{"formula": "monoclinic zirconia", "case": "zirconium monovacancy, charge -1, spin 1/2, about C1 symmetry, nucleus: Zr with 7 O at 1.92 to 2.75 Å, 2.75 Å from the atom with the most spin", "xc": "r²SCAN on HSE06 geometries", "remark": "the state is in doubt; the isotropic part is numerically unsure by about 3 MHz; the isotropic part lacks core polarization; in a test radical the isotropic part was over 25% off the all-electron value", "isotropic ⁹¹Zr hyperfine coupling a [MHz]": 2.56}